Simulation summary

According to r²SCAN, the (21-30) 180° domain wall in wurtzite BN (IDB* model, kink interval 2½ cells, step mechanism: kink motion, biaxial strain (in the plane perpendicular to the polarization axis): -4%) (remark: not checked against measurements) has a domain wall energy of 1077.6 mJ/m², a DW migration barrier (whole wall, one step) of 689.4 mJ/m² and a polarisation difference between the two domains separated by the wall of 455.0 μC/cm². According to r2SCAN+rVV10, the 180° domain wall on (010) in polar orthorhombic (Pca21) Hf0.5Zr0.5O2 (with the tetragonal pattern reversed and the polar layers shifted by half a cell, cations ordered in planes that alternate along a) (remark: not checked against measurements) has a domain wall energy of 379.9 mJ/m², an areal energy barrier for the whole domain wall to move by one step, oxygen not leaving its cation tetrahedron of 298.1 mJ/m², a zero-barrier field for whole-wall motion (T = 0 K, oxygen remaining in its tetrahedral cation cage) of 45 MV/cm, a change of P across the DW, with O remaining inside its cation tetrahedron of 108.0 μC/cm² and a lattice expansion perpendicular to the wall plane of 5 pm. According to GGA-PBEsol, the 180° domain wall on (100) in polar orthorhombic (Pca21) ZrO2 (with the tetragonal pattern reversed and the polar layers in register, at -3% biaxial strain across the polar axis) (remark: not checked against measurements) has a domain wall energy of 90 mJ/m², a wall-migration energy barrier for a single step of the entire wall, with O moving across the cation plane of 53.7 mJ/m² and a polarization change across the domain wall, with oxygen crossing the cation plane of 127.7 μC/cm². According to GGA-PBEsol, the (11-20) 180° domain wall in wurtzite MgTe (a-plane (armchair) inversion domain boundary, -3% basal-plane biaxial strain) (remark: not checked against measurements) has a domain wall energy of 98 mJ/m², a DW migration barrier (whole wall, one step) of 101.2 mJ/m² and a polarisation difference between the two domains separated by the wall of 95.7 μC/cm². According to LDA on r2SCAN+rVV10 geometries, the (10-10) 180° domain wall in wurtzite Al0.833Y0.083B0.083N (zigzag inversion domain boundary (IDB*), single random configuration of 216 sites) (remark: not checked against measurements; the walls aren't all flat) has a domain wall energy of 251 mJ/m² and a mean DW migration barrier, planar wall, per step of 511 mJ/m². At the LDA on r2SCAN+rVV10 geometries level, the 180° domain wall on (100) in polar orthorhombic (Pca21) HfO2 (with the tetragonal pattern reversed and the polar layers in register) (remark: not checked against measurements) shows a domain wall energy of 279.1 mJ/m² and an areal energy barrier for the whole domain wall to move by one step, oxygen not leaving its cation tetrahedron of 953.9 mJ/m². According to HSE06 on r2SCAN+rVV10 geometries, the (21-30) 180° domain wall in wurtzite ZnO (IDB* model, kink interval 2½ cells, step mechanism: kink motion, biaxial strain (in the plane perpendicular to the polarization axis): -4%) (remark: not checked against measurements) has a domain wall energy of 201.7 mJ/m² and a DW migration barrier (whole wall, one step) of 139.8 mJ/m². At the r²SCAN level, the (10-10) 180° domain wall in wurtzite AlN (zigzag-type domain wall, IDB* configuration, strained biaxially by -3% transverse to the polar axis) (remark: not checked against measurements) shows a domain wall energy of 277.5 mJ/m², a DW migration barrier (whole wall, one step) of 731.6 mJ/m² and a polarisation difference between the two domains separated by the wall of 298.6 μC/cm². According to r²SCAN, the (31-40) 180° domain wall in wurtzite ZnSe (IDB* model, kink interval 3½ cells, step mechanism: kink motion, biaxial strain (in the plane perpendicular to the polarization axis): +3%) (remark: not checked against measurements) has a domain wall energy of 114.4 mJ/m², a DW migration barrier (whole wall, one step) of 51.3 mJ/m² and a polarisation difference between the two domains separated by the wall of 108.8 μC/cm². According to LDA on r2SCAN+rVV10 geometries, the 180° domain wall on (010) in polar orthorhombic (Pca21) Hf0.889La0.056Ta0.056O2 (wall type with unswitched tetragonal distortion and zero relative shift of the polar layers, one random distribution of the cations, 216 sites in the model) (remark: not checked against measurements; a layer may have turned towards the monoclinic phase) has a domain wall energy of 370 mJ/m². At the LDA on r2SCAN+rVV10 geometries level, the 180° DW on (100) in tetragonal KNbO3 (-3% in-plane biaxial strain, polar axis out of plane) (remark: not checked against measurements) shows a domain wall energy of 42.4 mJ/m². According to HSE06 on r2SCAN+rVV10 geometries, the (10-10) 180° domain wall in wurtzite Al0.667Zn0.167Hf0.167N (zigzag inversion domain boundary (IDB*), single random configuration of 216 sites) (remark: not checked against measurements) has a domain wall energy of 181 mJ/m² and a mean DW migration barrier, planar wall, per step of 326 mJ/m².